First-principles data

BAlN2 in P-4m2, #115, (001) in-plane biaxial strain of -1% by PBEsol => electron effective mass 0.43 electron masses
Ag2HBr in P4/nmm, #129 by PBE+D3 => electron effective mass 0.42 electron masses
CdHgPb3Se5 in Imm2, #44 by r2SCAN (remark: doubtful) => electron effective mass 0.52 electron masses
ordered SrHf0.5Ti0.5O3 in I4/m, #87 by PBE (remark: doubtful) => electron effective mass 0.79 electron masses
Mg5HgSTe5 in Cm, #8 by PBEsol => electron effective mass 0.15 electron masses
matlockite-type bismuth chloride oxide by WC => electron effective mass 0.37 electron masses
ordered In0.5Al0.5Sb in R3m, #160 by SCAN => electron effective mass 0.04 electron masses
Sb2WO6 in Aea2, #41 by r2SCAN (remark: doubtful) => electron effective mass 1.37 electron masses
Li7TaO6 in R3, #146, uniaxial [1-100] strain of -0.75% by PBE (remark: doubtful) => electron effective mass 2.42 electron masses
Cu2ScAlO4 in C2/m by PBE+U => electron effective mass 0.57 electron masses
Sr2ScNbO6 in Amm2 by LDA => electron effective mass 0.88 electron masses
WSSe in Cm, #8 by GFN1-xTB (tight binding) (remark: doubtful) => electron effective mass 0.65 electron masses
ordered Ge0.5Si0.5O2 in P6_3, #173, (0001) in-plane biaxial strain of -1.5% by PBE => electron effective mass 0.55 electron masses
Ga3ScO6 in Cm, #8, (001) in-plane biaxial strain of -1.2% by PBE => electron effective mass 0.30 electron masses
BaMgTe2O7 in Ama2, #40, uniaxial [100] strain of -1.5% by PBEsol => electron effective mass 1.09 electron masses
SrTaSbO6 in F-43m, #216, constrained to the CaTaSbO6 lattice by PBE => electron effective mass 0.36 electron masses